Computed values

With PBEsol+DMFT, we obtain for V substituting for Zr in a sheet of ZrS2 (11.1% V) a maximum PM-phase persistent d-shell moment of 1.110 μB and a largest instantaneous d-shell magnetic moment of 1.819 μB.
With PBEsol+DMFT, we obtain for Ti3Sn (space group Pm-3m, no. 221) a maximum PM-phase persistent d-shell moment of 0.370 μB, a largest instantaneous d-shell magnetic moment of 1.699 μB and a quasi-particle mass in units of the bare band mass of 1.350.
With PBEsol+DMFT, we obtain for the (10-10) surface of WCo4Al (space group P-3m1, no. 164) (12.0 Å slab) a maximum PM-phase persistent d-shell moment of 0.753 μB, a largest instantaneous d-shell magnetic moment of 1.602 μB and a quasi-particle mass in units of the bare band mass of 1.754.
With PBEsol+DMFT, we obtain for an indium substitutional on gallium (12-fold site) in LaRhGa5 (space group P4/mmm, no. 123) (1-in-20 replacement) a maximum PM-phase persistent d-shell moment of 0.031 μB and a largest instantaneous d-shell magnetic moment of 1.171 μB.